Simulation summary

## an O vacancy near the interface of monoclinic HfO2(001) on amorphous SiO2, 2.0 Å into the amorphous SiO2 from interface 1, at a site bonded to 2 Si
r²SCAN results
remark: one site in one model; a metastable level in HSE06; a nearby site is lower; a lower state of another sort isn't counted; the same calculation in HSE06 missed its lab check
CTL (+1/0) relative to the m-HfO₂ VBM: 3.29 eV